Computed values

ωB97M-V without VV10//ωB97X-D3(BJ) predicts that gaseous Zr(NHMe)(OMe)3 (name: trimethoxo(methylamido)zirconium) (remark: not checked against measurements) has an isotropic static electronic polarizability of 17.7 Å^3.

ωB97M-V without VV10//ωB97X-D3(BJ) predicts that gaseous TeO2F (name: fluorodioxotellurium) (remark: not checked against measurements) has an isotropic static electronic polarizability of 6.42 Å^3.

ωB97M-V without VV10//ωB97X-D3(BJ) predicts that gaseous B(PH3) (name: (phosphine)boron) (remark: not checked against measurements; a ground state's spin is unsure) has an isotropic static electronic polarizability of 9.05 Å^3.

ωB97M-V without VV10//ωB97X-D3(BJ) predicts that gaseous AsH2(NHtBu) (name: (tert-butylamino)arsine) (remark: not checked against measurements) has an isotropic static electronic polarizability of 13.6 Å^3.

ωB97M-V without VV10//ωB97X-D3(BJ) predicts that gaseous SiFClI (name: chlorofluoroiodosilyl radical) (remark: not checked against measurements) has an isotropic static electronic polarizability of 11.5 Å^3.

ωB97M-V without VV10//ωB97X-D3(BJ) gives gaseous SiHF2I (name: difluoroiodosilane) (remark: not checked against measurements) an isotropic static electronic polarizability of 8.60 Å^3.

ωB97M-V without VV10//ωB97X-D3(BJ) predicts that gaseous Zr(SMe)4 (name: tetrakis(methanethiolato)zirconium) (remark: not checked against measurements) has an isotropic static electronic polarizability of 26.8 Å^3.

ωB97M-V without VV10//ωB97X-D3(BJ) predicts that gaseous Al(SiMe3)Cl2 (name: dichloro(trimethylsilyl)aluminium) (remark: not checked against measurements) has an isotropic static electronic polarizability of 18.1 Å^3.

ωB97M-V without VV10//ωB97X-D3(BJ) gives gaseous V(NEtMe)2 (name: bis(ethylmethylamido)vanadium) (remark: not checked against measurements) an isotropic static electronic polarizability of 19.7 Å^3.

ωB97M-V without VV10//ωB97X-D3(BJ) gives gaseous ZnEt2(py) (name: diethyl(pyridine)zinc) (remark: not checked against measurements) an isotropic static electronic polarizability of 21.1 Å^3.

ωB97M-V without VV10//ωB97X-D3(BJ) predicts that gaseous Mo(CO)5 (name: pentacarbonylmolybdenum) (remark: not checked against measurements) has an isotropic static electronic polarizability of 18.7 Å^3.

ωB97M-V without VV10//ωB97X-D3(BJ) predicts that gaseous SOF2 (name: thionyl fluoride) (remark: not checked against measurements) has an isotropic static electronic polarizability of 3.94 Å^3.

ωB97M-V without VV10//ωB97X-D3(BJ) gives gaseous BH2Ph (name: phenylborane) (remark: not checked against measurements) an isotropic static electronic polarizability of 12.9 Å^3.

ωB97M-V without VV10//ωB97X-D3(BJ) predicts that gaseous CuH(hfac) (name: (hexafluoroacetylacetonato)hydridocopper) (remark: not checked against measurements) has an isotropic static electronic polarizability of 15.3 Å^3.

ωB97M-V without VV10//ωB97X-D3(BJ) gives gaseous Ni(C2Me2)(CO)3 (name: (2-butyne)tricarbonylnickel) (remark: not checked against measurements) an isotropic static electronic polarizability of 17.9 Å^3.

ωB97M-V without VV10//ωB97X-D3(BJ) gives gaseous PFBr (name: bromofluorophosphorus) (remark: not checked against measurements) an isotropic static electronic polarizability of 7.24 Å^3.

ωB97M-V without VV10//ωB97X-D3(BJ) gives gaseous MoSF2 (name: difluorosulfidomolybdenum) (remark: not checked against measurements) an isotropic static electronic polarizability of 8.71 Å^3.

ωB97M-V without VV10//ωB97X-D3(BJ) predicts that gaseous RhCl(OH) (name: chloro(hydroxo)rhodium) (remark: not checked against measurements) has an isotropic static electronic polarizability of 8.26 Å^3.

ωB97M-V without VV10//ωB97X-D3(BJ) predicts that gaseous TaCl3(NEtMe) (name: trichloro(ethylmethylamido)tantalum) (remark: not checked against measurements) has an isotropic static electronic polarizability of 19.7 Å^3.

ωB97M-V without VV10//ωB97X-D3(BJ) gives gaseous GeMe(NH2)2 (name: diamido(methyl)germanium) (remark: not checked against measurements) an isotropic static electronic polarizability of 10.4 Å^3.

ωB97M-V without VV10//ωB97X-D3(BJ) predicts that gaseous GeOBr2 (name: dibromooxogermanium) (remark: not checked against measurements) has an isotropic static electronic polarizability of 11.3 Å^3.

ωB97M-V without VV10//ωB97X-D3(BJ) predicts that gaseous Cd(OH)2 (name: dihydroxocadmium) (remark: not checked against measurements) has an isotropic static electronic polarizability of 5.71 Å^3.

ωB97M-V without VV10//ωB97X-D3(BJ) gives gaseous IrCl (name: iridium monochloride) (remark: not checked against measurements) an isotropic static electronic polarizability of 8.21 Å^3.

ωB97M-V without VV10//ωB97X-D3(BJ) predicts that gaseous TaF5(OMe2) (name: (dimethyl ether)pentafluorotantalum) (remark: not checked against measurements) has an isotropic static electronic polarizability of 10.6 Å^3.

ωB97M-V without VV10//ωB97X-D3(BJ) predicts that gaseous Ru(CNMe) (name: (methyl isocyanide)ruthenium) (remark: not checked against measurements) has an isotropic static electronic polarizability of 12.7 Å^3.

ωB97M-V without VV10//ωB97X-D3(BJ) gives gaseous ScCl2(NEtMe) (name: dichloro(ethylmethylamido)scandium) (remark: not checked against measurements) an isotropic static electronic polarizability of 16.4 Å^3.

ωB97M-V without VV10//ωB97X-D3(BJ) gives gaseous SnCl2(OH2) (name: aquadichlorotin) (remark: not checked against measurements) an isotropic static electronic polarizability of 11.8 Å^3.

ωB97M-V without VV10//ωB97X-D3(BJ) predicts that gaseous SnMe2(iPr) (name: isopropyldimethyltin) (remark: not checked against measurements) has an isotropic static electronic polarizability of 16.6 Å^3.

ωB97M-V without VV10//ωB97X-D3(BJ) gives gaseous IrS3 (name: iridium trisulfide) (remark: not checked against measurements; spin-contaminated) an isotropic static electronic polarizability of 16.2 Å^3.

ωB97M-V without VV10//ωB97X-D3(BJ) gives gaseous Si2 (name: disilicon) (remark: not checked against measurements) an isotropic static electronic polarizability of 13.1 Å^3.

ωB97M-V without VV10//ωB97X-D3(BJ) gives gaseous TaOCl3 (name: trichlorooxotantalum) (remark: not checked against measurements) an isotropic static electronic polarizability of 12.2 Å^3.

ωB97M-V without VV10//ωB97X-D3(BJ) gives gaseous InMeCl2 (name: dichloro(methyl)indium) (remark: not checked against measurements) an isotropic static electronic polarizability of 11.5 Å^3.